First-principles data

the reaction Al(CH3)3Cl* → Al(CH3)2Cl* + CH3* on Rh(211) by harmonic transition-state theory on RPBE//rev-vdW-DF2 => log10 kb (s⁻¹ per site, unit coverages) at 300 °C -1.6
the reaction SiClI2* → SiI2* + Cl* on Ni/Si-terminated NiSi(111) by harmonic transition-state theory on r²SCAN+rVV10//rev-vdW-DF2 (remark: the same calculation in rev-vdW-DF2 missed its lab check on barriers; the surface itself rearranges; a bond is so stretched that an adsorbate may be little more than its pieces) => log10 kb (s⁻¹ per site, unit coverages) at 300 °C 1.4